Calculated properties

| Formula | System | Functional | Remark | Defect formation energy, EF set by the metal electrode, μ from the total energy of the O₂ molecule [eV] | Energy change for transferring the O from this site into the electrode in place of an inner N, which shifts towards or into the interface (negative when favourable) [eV] | O scavenging energy with this site's O substituting at an already empty N site in the electrode (negative = energy gain) [eV] | Energy change on moving this site's O atom to the closer interface (negative if energetically favorable) [eV] |
|---|---|---|---|---|---|---|---|
| an O vacancy in a stack of monoclinic HfO2(010) between TiN(001) electrodes with 7.5 more O per nm² | 6.7 Å from the electrode's outer plane at interface 2, in the monoclinic HfO2, at a site bonded to 3 Hf, 9.4×10¹³ per cm² | HSE06 | one site in one model; includes a wider rearrangement of the stack; a lone defect's would differ; not checked against measurements | 5.64 | 5.07 | 0.90 | 3.38 |